Simulation summary

| Formula | Symmetry | lab value | Theory | E<sub>form</sub> [eV/atom] |
|---|---|---|---|---|
| 2H-SiC | - | SiC (cubic, beta, F-43m): formation enthalpy -65.3 kJ/mol (298.15 K) | r2SCAN+rVV10 | -0.3 |
| monoclinic IrSbSe<sub>4</sub> | C2/m | - | vdW-DF-cx | -0.3 |